DFT results

Calculations on the (111) surface of MnTaN<sub>2</sub> (Cmcm, #63) with r2SCAN+rVV10 yield a surface energy of 2.67 J/m2. Calculations on Cs<sub>2</sub>Ge<sub>3</sub>Te<sub>4</sub> (P-3, #147) with r2SCAN+rVV10 yield a density of 4.67 g/cm³, an energy above competing phases of 121 meV/atom and a cohesive energy of 3.08 eV/atom. Calculations on Hf<sub>5</sub>Zr<sub>4</sub>Pt<sub>18</sub> (F-43m, #216) with DFT (r2SCAN) yield a density of 17.38 g/cm³, an energy above competing phases of 125 meV/atom, a cohesive energy of 6.86 eV/atom and a states at Fermi level of 0.78 per eV per atom. Calculations on the (211) surface of Pt<sub>3</sub>Ge (I4/mcm, #140) with DFT (r2SCAN) yield a work function of 5.20 eV. With DFT-PBEsol, we obtain for LiYTe<sub>5</sub> (Cmcm, #63) (compare: mixture) a volume in PBEsol of 34.19 Å³ per atom and a formation energy in PBEsol of -0.689 eV per atom. Calculations on K<sub>2</sub>TeO<sub>4</sub> (Pbcn, #60) with hybrid DFT (HSE06) yield a theoretical band gap of 4.05 eV. With DFT (r2SCAN), we obtain for La<sub>5</sub>Ir<sub>2</sub>O<sub>12</sub> (C2/m, #12) a net magnetic moment of 0.00 μB/atom. Calculations on a (321)-oriented surface of Cs8PdI6 (No. 139) with r2SCAN+rVV10 yield a surface energy of 0.28 J/m2.